{"formula": "FeCo3", "sg": "P-3m1", "case": "(10-10) face, 4.2 Å film", "xc": "PBEsol+DMFT", "theoretical electronic band gap [eV]": 0.0}
{"formula": "Ta3Nb5N8", "sg": "P-6m2", "xc": "PET-OMAD-S (machine-learned potential)", "C44 [GPa]": 197.9, "Poisson's ratio from the Hill-averaged bulk and shear moduli": 0.255}
{"formula": "BeAg2SnTe4", "sg": "I-42m", "xc": "GGA-PBEsol", "average DOS within approximately ±0.2 eV of the Fermi level [states/eV per atom]": 0.206, "G_VRH [GPa]": 15.86, "isotropic Young's modulus in the Voigt–Reuss–Hill (VRH) scheme [GPa]": 42.93, "C11 [GPa]": 60.29, "C12 [GPa]": 41.94, "C13 [GPa]": 42.26}
{"formula": "Pd5Sn2", "sg": "C2/c", "xc": "r²SCAN", "lattice parameter a [angstrom]": 8.657, "b-axis lattice constant [angstrom]": 12.58, "unit-cell parameter c [angstrom]": 5.696}
{"formula": "SrHg3", "sg": "P63/mmc", "case": "Na dopant on a Sr site, 1 in 6", "xc": "r²SCAN", "ΔE_sub [eV]": 1.0}
{"formula": "Sr2CaI6", "case": "2D form", "xc": "LDA", "CBM depth below vacuum [eV]": 2.7}
{"formula": "Pt2CuAl", "sg": "I4/mmm", "case": "(100) face, 4.0 Å film", "xc": "HSE06", "remark": "doubtful", "electron work function [eV]": 5.1}
{"formula": "LaSeCl", "sg": "Pnma", "case": "(100) surface, 18.8 Å film", "xc": "HSE06", "ionisation energy [eV]": 6.3}